Ni2PtAl3 in P3m1 | PBEsol | energy of formation: -0.37 eV/atom
Ba3ZnO4 in Amm2 | HSE06 | energy of formation: -2.18 eV/atom
trigonal W₂CoPd₂Si₄ in #156 | r2SCAN | energy of formation: 0.17 eV/atom
orthorhombic RaAg₂SiSe₄ in #23 | r2SCAN | energy of formation: -0.91 eV/atom
Ba2Zn7In in P-4m2 | PET-OMat-S (machine-learned potential) (remark: doubtful: it relaxed to a cell whose proportions differ from the given one's by over 8%) | energy of formation: -0.21 eV/atom
rhombohedral InTlF₆ in #148 | PBEsol | energy of formation: -2.14 eV/atom
rhombohedral Pb₂MgSnS₄ in #166 | PET-OMAD-S (machine-learned potential) | energy of formation: -0.73 eV/atom
orthorhombic NiAl₂Cu₃ in #47 | r2SCAN | energy of formation: -0.33 eV/atom
rhombohedral Ni₂Fe₂Co₃ in #160 | r2SCAN | energy of formation: 0.00 eV/atom
hexagonal Zr₃Ti₃Sn₂Si in #189 | r2SCAN | energy of formation: -0.69 eV/atom
tetragonal Cu₂HgSiSe₄ in #121 | LDA | energy of formation: -0.29 eV/atom
orthorhombic CoAuCu₄ in #47 | PET-OMat-S (machine-learned potential) | energy of formation: 0.09 eV/atom
tetragonal TaBAsO in #129 | SCAN (remark: doubtful: it includes the strain energy of another functional's geometry) | energy of formation: -0.22 eV/atom
tetragonal Zr₂MnIr₂NiAl₂ in #115 | r2SCAN | energy of formation: -0.74 eV/atom
orthorhombic ordered Sn₀.₂Si₀.₈ in #44 | TPSS (remark: doubtful: it includes the strain energy of another functional's geometry) | energy of formation: 0.10 eV/atom
ScInTe3 in Cmc21 | r2SCAN+D3(BJ) | energy of formation: -0.92 eV/atom